Simulation summary

## a free-standing (101) film of 6 cation layers cut from tetragonal (P42/nmc) Hf0.5Zr0.5O2, indexed on a 3.6 × 3.6 × 5.2 Å cell, Hf and Zr in alternate planes, bare, doped with 2 Dy for Hf and 1 O vacancy per 45 Å² cell, dopants in the second cation layer
one-shot HSE06 on r2SCAN+rVV10 orbitals and geometries results
remark: not checked against measurements
solution energy (taking up bixbyite Dy2O3 and giving off monoclinic HfO2): -0.765 eV per Dy